DFT results

GGA-PBEsol gives a (11-20) slab of SnTa4C2P (about 8 Å thick, orientation given in the ordered crystal's axes, with germanium in place of the outermost tin) a N(E) within ~0.2 eV of EF of 0.601 states/eV per atom.

r²SCAN gives Ru2CsAs2(101) [I4/mmm, tetragonal] (7.7 Å thick film) a N(E) within ~0.2 eV of EF of 0.695 states/eV per atom.